According to GGA-PBEsol, La2Co2PbSi in P4mm has a magnetic moment per atom of 0.16 μ_B/atom. At the GGA-PBEsol level, CrAu3 in Pm-3m shows a magnetic moment per atom of 1.12 μ_B/atom.